Simulation summary

crystal	case	theory	remark	result
a-Ga-Zn-O (cation ratio Ga:Zn = 2:1)	O atom (of a hydroxyl; neighbours Zn at 2.03 Å (which has 4 O), Ga at 2.09 Å (5 O), Zn at 2.09 Å (4 O); H at 0.973 Å; 0.97 Å from the defect) at interstitial H (charge +1; as a hydroxyl; nearest metals Ga at 2.3 Å, Zn at 2.5 Å, Zn at 2.5 Å, Ga at 2.9 Å and Ga at 3.1 Å)	LAK on r²SCAN geometries	such values missed their lab check; a learned potential made the glass	¹⁷O QCC (C_Q) -5.47 MHz; EFG tensor asymmetry 0.48
the gas-phase dissociative electron attachment e⁻ + TeMe(OtBu) → TeMe⁻ + OtBu	-	ωB97M-V//ωB97X-D3(BJ)	not checked against measurements	0 K thermochemical limit for the reaction 0.54 eV